tetragonal NbNi4Al5 (P4/mmm, tetragonal), v_Nb^×, 40-atom simulation cell, with respect to the elemental phases by DFT (r2SCAN) → ΔEf 1.87 eV
tetragonal AuAg2Sn (P4/mmm, tetragonal), Au_Ag^×, 32-atom simulation cell, with respect to the elemental phases by DFT-PBEsol → ΔEf 0.01 eV
triclinic ordered Cd0.25Hg0.125Zn0.625S (P1, triclinic), v_Zn^× (site 4 of 5), 32-atom simulation cell, with respect to the elemental phases by DFT-PBEsol → ΔEf 3.96 eV
tetragonal Pd5SnGe (P4/mmm, tetragonal), v_Pd^× (12-fold site), 28-atom simulation cell, with respect to the elemental phases by BEEF-vdW (remark: doubtful: it includes the strain energy of another functional's geometry) → ΔEf 0.96 eV
B2 ScZn (Pm-3m), neutral Zn vacancy, 32-atom cell, Sc-rich by DFT-PBEsol → ΔEf 0.93 eV
monoclinic Y4SbBi3 (P2/c, monoclinic), v_Sb^×, 32-atom simulation cell, with respect to the elemental phases by DFT (LDA) (remark: doubtful: it includes the strain energy of another functional's geometry) → ΔEf 3.82 eV
trigonal Hf3Au2CuAl3 (P31m, trigonal), Al_Hf^×, 27-atom simulation cell, with respect to the elemental phases by r2SCAN+SOC (remark: doubtful: it includes the strain energy of another functional's geometry) → ΔEf 1.06 eV
monoclinic Hg3ZrS2Cl6 (P21/c, monoclinic), v_Zr^×, 48-atom simulation cell, with respect to the elemental phases by DFT-PBEsol (remark: doubtful: the cell, or its vacuum, may be too small for this result) → ΔEf 11.38 eV
Bi2InSe4Cl (C2/m), neutral Se vacancy (next to 2 Bi and 1 In), 24-atom cell, from the pure elements by hybrid DFT (HSE06) (remark: doubtful: it includes the strain energy of another functional's geometry) → ΔEf 1.82 eV
triclinic In4Al3P4As3 (P1, triclinic), P_In^× (site 4 of 4), 28-atom simulation cell, with respect to the elemental phases by DFT-PBEsol → ΔEf 2.12 eV
tetragonal ZrCuSiP (P4/nmm, tetragonal), v_Zr^×, 32-atom simulation cell, with respect to the elemental phases by r2SCAN+rVV10 (remark: doubtful: it includes the strain energy of another functional's geometry) → ΔEf 5.13 eV
monoclinic CoNi4Cu3 (P2/m, monoclinic), N_i^×, 32-atom simulation cell, with respect to the elemental phases by DFT-PBEsol → ΔEf -0.05 eV
Ta4CuGa (P4/mcc), neutral Cu-on-Ga antisite, 24-atom cell, from the pure elements by hybrid DFT (HSE06) (remark: doubtful: it includes the strain energy of another functional's geometry) → ΔEf 1.18 eV
tetragonal CaLa2Bi9 (P4/mmm, tetragonal), v_La^×, 24-atom simulation cell, with respect to the elemental phases by DFT-PBEsol (remark: doubtful) → ΔEf 2.95 eV
orthorhombic MnFe6CoB4 (Cmm2, orthorhombic), v_Fe^× (next to 4 B, 10 Fe and 1 Mn), 36-atom simulation cell, with respect to the elemental phases by WC (remark: doubtful: it includes the strain energy of another functional's geometry) → ΔEf 2.48 eV
tetragonal ordered MgIn4.5Ga0.5 (P4/mmm, tetragonal), In_i^×, 24-atom simulation cell, with respect to the elemental phases by MACE-MPA-0 (machine-learned potential) → ΔEf 0.52 eV
monoclinic Ba2GeNAs (P21/m, monoclinic), H_i^×, 40-atom simulation cell, with respect to the elemental phases by hybrid DFT (HSE06) (remark: doubtful: it includes the strain energy of another functional's geometry) → ΔEf 0.17 eV
trigonal Hf2NbSe2Te4 (P3m1, trigonal), v_Te^× (site 4 of 4), 36-atom simulation cell, with respect to the elemental phases by rVV10 → ΔEf 2.90 eV
trigonal Ti4V2C3N3 (P3m1, trigonal), C_N^× (site 2 of 3), 48-atom simulation cell, with respect to the elemental phases by PET-OMat-S (machine-learned potential) → ΔEf 1.67 eV
PtAu4Ag (Cmc21), neutral Ag vacancy, 36-atom cell, from the pure elements by hybrid DFT (HSE06) (remark: doubtful: it includes the strain energy of another functional's geometry) → ΔEf 0.95 eV
cubic BaIn2O4 (Fd-3m, cubic), v_Ba^×, 28-atom simulation cell, with respect to the elemental phases by DFT-PBEsol → ΔEf 8.45 eV
cubic TiW2 (Fd-3m, cubic), v_W^×, 24-atom simulation cell, Ti-rich chemical potentials by DFT (LDA) (remark: doubtful: it includes the strain energy of another functional's geometry) → ΔEf 3.85 eV
tetragonal Cs2CaH4 (I4/mmm, tetragonal), v_H^× (1-fold site), 35-atom simulation cell, with respect to the elemental phases by PET-OMat-S (machine-learned potential) → ΔEf 0.78 eV
Ga3Al3NAs5 (Pm), neutral N-on-Ga antisite (site 1 of 3), 24-atom cell, from the pure elements by DFT (r2SCAN) → ΔEf 4.31 eV